DFT results

Q: What does r2SCAN+rVV10 give for perovskite CaTiO3 ((001) film clamped to the lattice of LaNiO3, space group P21/m) (remark: not checked against measurements)?
A: The mean bond length of Ca is 2.462 Å, the shortest bond of Ca is 2.329 Å, the effective coordination number of Ca is 7.7, the largest displacement of Ca from its ideal site is 0.23 Å, the mean bond length of Ti is 1.953 Å and the shortest bond of Ti is 1.950 Å.

Q: What does r2SCAN+rVV10 give for rocksalt MgO with 4 Mg replaced by Ca in a supercell of 16 formula units (single quasirandom supercell with P1 symmetry at zero stress) (remark: not checked against measurements)?
A: The mean bond length of Ca is 2.265 Å, the shortest bond of Ca is 2.178 Å, the effective coordination number of Ca is 5.9, the largest displacement of Ca from its ideal site is 0.04 Å, the mean bond length of Mg is 2.143 Å and the shortest bond of Mg is 2.040 Å.

Q: What does r2SCAN+rVV10 give for RP-structured Ca2TiO4 (0% biaxially strained (001) film, orthorhombic Pbca) (remark: not checked against measurements)?
A: The mean bond length of Ca is 2.407 Å, the shortest bond of Ca is 2.264 Å, the effective coordination number of Ca is 6, the largest displacement of Ca from its ideal site is 0.18 Å, the mean bond length of Ti is 1.947 Å and the shortest bond of Ti is 1.937 Å.

Task: estimate the r2SCAN+rVV10 result for perovskite-type CaTiO3 in which hafnium replaces 2 of the titanium atoms in 8 formula units (single quasirandom supercell with P21 symmetry at zero stress) (remark: not checked against measurements).
Answer: mean bond length of Ca 2.455 Å, shortest bond of Ca 2.291 Å, effective coordination number of Ca 7.3, largest displacement of Ca from its ideal site 0.31 Å, mean bond length of Hf 2.055 Å and shortest bond of Hf 2.033 Å

Q: What does r2SCAN+rVV10 give for CaZrO3 perovskite (+3% biaxially strained (001) film, Cc structure) (remark: not checked against measurements)?
A: The mean bond length of Ca is 2.413 Å, the shortest bond of Ca is 2.343 Å, the effective coordination number of Ca is 5.9, the largest displacement of Ca from its ideal site is 0.56 Å, the mean bond length of Zr is 2.107 Å and the shortest bond of Zr is 2.049 Å.

Q: What does r2SCAN+rVV10 give for perovskite CaTiO3 ((001) film at 0% biaxial strain, space group Pnma) (remark: not checked against measurements)?
A: The mean bond length of Ca is 2.463 Å, the shortest bond of Ca is 2.330 Å, the effective coordination number of Ca is 7.7, the largest displacement of Ca from its ideal site is 0.23 Å, the mean bond length of Ti is 1.954 Å and the shortest bond of Ti is 1.951 Å.

Task: estimate the r2SCAN+rVV10 result for CaTiO3 perovskite ((001) film coherently strained to SrVO3, space group P21/m) (remark: not checked against measurements).
Answer: mean bond length of Ca 2.467 Å, shortest bond of Ca 2.333 Å, effective coordination number of Ca 7.7, largest displacement of Ca from its ideal site 0.23 Å, mean bond length of Ti 1.956 Å and shortest bond of Ti 1.951 Å

Q: What does r2SCAN+rVV10 give for perovskite-type CaTiO3 in which tin replaces 2 of the titanium atoms in 8 formula units (single quasirandom supercell with P21 symmetry at zero stress) (remark: not checked against measurements)?
A: The mean bond length of Ca is 2.453 Å, the shortest bond of Ca is 2.294 Å, the effective coordination number of Ca is 7.4, the largest displacement of Ca from its ideal site is 0.30 Å, the mean bond length of Sn is 2.039 Å and the shortest bond of Sn is 2.019 Å.

Task: estimate the r2SCAN+rVV10 result for the 8-formula-unit CaTiO3 perovskite supercell with 6 Y substituted for Ca and 6 Al for Ti (one quasi-random cell, stress-free, space group Pm) (remark: not checked against measurements).
Answer: mean bond length of Ca 2.439 Å, shortest bond of Ca 2.282 Å, effective coordination number of Ca 7.5, largest displacement of Ca from its ideal site 0.30 Å, mean bond length of Y 2.374 Å and shortest bond of Y 2.244 Å

Task: estimate the r2SCAN+rVV10 result for perovskite CaTiO3 with 3 Y for Ca and 3 Al for Ti in 8 formula units (one quasi-random cell, stress-free, space group P1) (remark: not checked against measurements).
Answer: mean bond length of Ca 2.455 Å, shortest bond of Ca 2.297 Å, effective coordination number of Ca 7.7, largest displacement of Ca from its ideal site 0.30 Å, mean bond length of Y 2.381 Å and shortest bond of Y 2.273 Å

Task: estimate the r2SCAN+rVV10 result for perovskite CaTiO3 with 1 Al for Ti and 1 Ta for Ti in 8 formula units (lowest arrangement found, stress-free, space group P-1) (remark: not checked against measurements).
Answer: mean bond length of Ca 2.472 Å, shortest bond of Ca 2.322 Å, effective coordination number of Ca 7.8, largest displacement of Ca from its ideal site 0.30 Å, mean bond length of Ti 1.952 Å and shortest bond of Ti 1.934 Å

Q: What does r2SCAN+rVV10 give for CaHfO3 perovskite ((111)-oriented film under -2% biaxial strain, space group P21/c) (remark: not checked against measurements)?
A: The mean bond length of Ca is 2.420 Å, the shortest bond of Ca is 2.292 Å, the effective coordination number of Ca is 6.4, the largest displacement of Ca from its ideal site is 0.31 Å, the mean bond length of Hf is 2.070 Å and the shortest bond of Hf is 2.059 Å.

Task: estimate the r2SCAN+rVV10 result for CaTiO3 perovskite ((110) film clamped to the lattice of SrRuO3, space group Pna21) (remark: not checked against measurements).
Answer: mean bond length of Ca 2.480 Å, shortest bond of Ca 2.337 Å, effective coordination number of Ca 7.6, largest displacement of Ca from its ideal site 0.29 Å, mean bond length of Ti 1.956 Å and shortest bond of Ti 1.867 Å

Q: What does r2SCAN+rVV10 give for RP-structured Ca2HfO4 (+2% biaxially strained (001) film, orthorhombic Pbca) (remark: not checked against measurements)?
A: The mean bond length of Ca is 2.370 Å, the shortest bond of Ca is 2.234 Å, the effective coordination number of Ca is 5.2, the largest displacement of Ca from its ideal site is 0.34 Å, the mean bond length of Hf is 2.100 Å and the shortest bond of Hf is 2.061 Å.

Task: estimate the r2SCAN+rVV10 result for TiO2 (α-PbO2 prototype, 16 f.u.) with 1 Ca-for-Ti and 2 Ta-for-Ti substitutions (most stable of the configurations tested, unstressed, C2 space group) (remark: not checked against measurements; the α-PbO2-type cell's phonons weren't tested).
Answer: mean bond length of Ca 2.229 Å, effective coordination number of Ca 5.8, mean bond length of Ti 1.936 Å, effective coordination number of Ti 5.4, mean bond length of Ta 1.981 Å and effective coordination number of Ta 5.6

Task: estimate the r2SCAN+rVV10 result for rock-salt MgO with 2 Ca for Mg in 16 formula units (one quasi-random cell, stress-free, space group Fmmm) (remark: not checked against measurements).
Answer: mean bond length of Ca 2.242 Å, shortest bond of Ca 2.224 Å, effective coordination number of Ca 6, largest displacement of Ca from its ideal site 0.02 Å, mean bond length of Mg 2.119 Å and shortest bond of Mg 2.021 Å